Computed values

cubic ordered Mg0.25Zn0.75Se in P-43m, cubic, N substituting for Se | r2SCAN with HSE06 band edges (remark: further charges may be stable) | (0/-) charge transition level above the VBM 0.26 eV | (0/-) charge transition level below the CBM 2.37 eV